DFT results

OH-terminated amorphous SiO2 (4.1 OH nm⁻²), reaction O-H* + HfCp(NMe2)3 → O-Hf(C5H5)(NMe2)2* + HNMe2 (HfCp(NMe2)3 = (cyclopentadienyl)tris(dimethylamido)hafnium) at a full inhibitor layer of acetic acid (bound by AcOH + OH* → C2H3O2* + H2O; 3.4 per nm²), less one molecule per cell,, A = 1.45 nm², P = 10 Pa by transition-state theory on rev-vdW-DF2//r²SCAN+rVV10 (remark: not checked against measurements; from a constrained structure, not a true saddle; one patch of a glass that a learned potential made; the slab has a lower form; with estimated vibrations) -> log10 of the net turnover frequency in s⁻¹ at 150 °C, neglecting competing reactions -3.9, log10 of the net turnover frequency in s⁻¹ at 250 °C, neglecting competing reactions -4.1, log10 of the net turnover frequency in s⁻¹ at 350 °C, neglecting competing reactions -4.2
amorphous Si3N4 surface with 4.3 NH2 nm⁻² and 4.3 NH nm⁻², reaction N-H* + Hf(NMe2)4 → N-Hf(NMe2)3* + HNMe2 (Hf(NMe2)4 = tetrakis(dimethylamido)hafnium) at a full inhibitor layer of 1,2,4-triazole (bound by triazole + NH2* → C2H2N3* + NH3; 3.4 per nm²), A = 1.16 nm², P = 10 Pa by transition-state theory on ωB97M-V//r²SCAN+rVV10 (remark: not checked against measurements; its edge-sharing tetrahedra may be unusually reactive; no saddle was found; one patch of a glass that a learned potential made; the products lie above the transition state; the slab has a lower form; with estimated vibrations) -> log10 of the net turnover frequency in s⁻¹ at 150 °C, neglecting competing reactions -3.8, log10 of the net turnover frequency in s⁻¹ at 250 °C, neglecting competing reactions -4.3, log10 of the net turnover frequency in s⁻¹ at 350 °C, neglecting competing reactions -4.6